First-principles data

IrRu4 (R-3m), neutral iridium vacancy, 35-atom host supercell by r2SCAN meta-GGA -> density of states within about 0.4 eV of the Fermi level 1.020 states/eV per atom
SnInAu (P63mc), neutral indium vacancy, 24-atom host supercell by TM -> density of states within about 0.4 eV of the Fermi level 0.417 states/eV per atom
TiBaH4 (R-3m) by optB86b-vdW (remark: doubtful: the cell's symmetry or starting geometry may have kept it from a lower structure) -> density of states within about 0.4 eV of the Fermi level 0.488 states/eV per atom
SnGaZn2Pd4 (P4/mmm), neutral zinc vacancy (14-fold site), 32-atom host supercell by r2SCAN+SOC -> density of states within about 0.4 eV of the Fermi level 0.366 states/eV per atom
Sn2Cu2Au3Ag (Pm), neutral tin vacancy (8-fold site), 32-atom host supercell by HSE06 hybrid DFT -> density of states within about 0.4 eV of the Fermi level 0.281 states/eV per atom
AgCa5 (C2/m), neutral interstitial silver, 36-atom host supercell by HSE06 hybrid DFT -> density of states within about 0.4 eV of the Fermi level 0.800 states/eV per atom
Ga5Co (I4/mcm), neutral boron at an interstitial site, 24-atom host supercell by AM05 -> density of states within about 0.4 eV of the Fermi level 0.253 states/eV per atom
CoFe2 (I4/mmm), neutral iron vacancy, 27-atom host supercell by r2SCAN meta-GGA -> density of states within about 0.4 eV of the Fermi level 0.432 states/eV per atom, spin polarisation near the Fermi level -40.83 %, largest spin moment on one atom 3.004 μB
GaAlAg2Te4 (Pc) by GGA-PBEsol -> density of states within about 0.4 eV of the Fermi level 0.135 states/eV per atom, energy of mixing from AgAlTe2 and AgGaTe2 in the Pmn21 structure 0.072 meV/atom
Co7InMn4Si4 (Fd-3m), two widely spaced dopants by DFT-LDA -> density of states within about 0.4 eV of the Fermi level 0.656 states/eV per atom, spin polarisation near the Fermi level -22.22 %, net spin moment of the cell 40 μB, largest spin moment on one atom 3.035 μB
2H-NbSe2 by HSE06 hybrid DFT -> density of states within about 0.4 eV of the Fermi level 0.620 states/eV per atom
NbVMo6 (P4/mmm), W substituting for Mo (site 2 of 3), 1 in 24 by vdW-DF-cx -> density of states within about 0.4 eV of the Fermi level 0.554 states/eV per atom
Cd2LaCa (Fm-3m), substitutional scandium impurity at the calcium site, Sc doping level: 25% by r2SCAN meta-GGA -> density of states within about 0.4 eV of the Fermi level 0.712 states/eV per atom
Zn3PtSr2Ge4 (P-4m2) by GGA-PBEsol -> density of states within about 0.4 eV of the Fermi level 0.345 states/eV per atom
delta-Pd2Al3 (P-3m1), Rh substituting for Al (6-fold site), 1 in 27 by GGA-PBEsol -> density of states within about 0.4 eV of the Fermi level 0.333 states/eV per atom
RhV6Si (Pm-3), substitutional tin impurity at the silicon site, 1 in every 4 substituted by HSE06 hybrid DFT -> density of states within about 0.4 eV of the Fermi level 0.740 states/eV per atom
Ir2TaZr (P4/mmm), neutral iridium vacancy, 32-atom host supercell by HSE12s -> density of states within about 0.4 eV of the Fermi level 0.540 states/eV per atom
kagome V3KSb5 by HSE06 hybrid DFT -> density of states within about 0.4 eV of the Fermi level 0.444 states/eV per atom
Co4IrNb (F-43m), substitutional manganese impurity at the cobalt site, 1 in every 16 substituted by HSE06 hybrid DFT (remark: doubtful: the run may have ended in a false, metastable or unconverged electronic or spin state) -> density of states within about 0.4 eV of the Fermi level 0.198 states/eV per atom, spin polarisation near the Fermi level -25.22 %
Fe6BSi2 (P31m) by GGA-PBEsol -> density of states within about 0.4 eV of the Fermi level 0.711 states/eV per atom, spin polarisation near the Fermi level -39.17 %, largest spin moment on one atom 2.145 μB
CuZr2As4 (P-4m2), neutral krypton at an interstitial site, 28-atom host supercell by r2SCAN+rVV10+SOC -> density of states within about 0.4 eV of the Fermi level 0.265 states/eV per atom
Cr6ZrP4 (P-6m2), neutral carbon at an interstitial site, 33-atom host supercell by optPBE-vdW -> density of states within about 0.4 eV of the Fermi level 0.957 states/eV per atom, spin polarisation near the Fermi level 22.71 %, net spin moment of the cell 10.73 μB, largest spin moment on one atom 1.038 μB
V2TaHfGe2 (P4mm), neutral hafnium vacancy, 24-atom host supercell by r2SCAN meta-GGA -> density of states within about 0.4 eV of the Fermi level 0.502 states/eV per atom
CoFe14Mn (Cmmm), neutral iron vacancy (site 3 of 6), 32-atom host supercell by r2SCAN meta-GGA -> density of states within about 0.4 eV of the Fermi level 0.685 states/eV per atom, spin polarisation near the Fermi level -57.97 %, net spin moment of the cell 82.93 μB, largest spin moment on one atom 3.554 μB
VZrSe4 (P2/m), substitutional arsenic impurity at the selenium site (next to 1 V and 2 Zr), As doping level: 12.5% by rVV10 -> density of states within about 0.4 eV of the Fermi level 0.518 states/eV per atom, spin polarisation near the Fermi level 45.08 %, net spin moment of the cell 1.1 μB, largest spin moment on one atom 1.142 μB
ScNi2 (Fd-3m) by GGA-PBEsol -> density of states within about 0.4 eV of the Fermi level 0.804 states/eV per atom
PtCoRh2La6 (R3) by DFT-LDA -> density of states within about 0.4 eV of the Fermi level 0.760 states/eV per atom
Sn3Pt12Ti (P4/mmm), substitutional gallium impurity at the tin site (site 1 of 2), 1 in every 6 substituted by BEEF-vdW -> density of states within about 0.4 eV of the Fermi level 0.396 states/eV per atom
Al4Pt2RhRu (P4mm), substitutional gold impurity at the ruthenium site, 1 in every 4 substituted by HSEsol -> density of states within about 0.4 eV of the Fermi level 0.260 states/eV per atom
CeGa2 (P6/mmm) by HISS (remark: doubtful: the cells may be in different spin or electronic states, so their differences needn't come from the stated change) -> density of states within about 0.4 eV of the Fermi level 0.395 states/eV per atom, spin polarisation near the Fermi level -2.41 %, largest spin moment on one atom 0.991 μB
Al2Co3Ni (P4/mmm) by GGA-PBEsol -> density of states within about 0.4 eV of the Fermi level 0.960 states/eV per atom, spin polarisation near the Fermi level -46.01 %, shear modulus (Hill average) 97.08 GPa, Young's modulus (Hill average) 250.6 GPa, elastic constant C11 250.0 GPa, elastic constant C12 176.2 GPa
C54-TiSi2, substitutional lutetium impurity at the titanium site, 1 in every 12 substituted by rMS-RPBEl -> density of states within about 0.4 eV of the Fermi level 0.378 states/eV per atom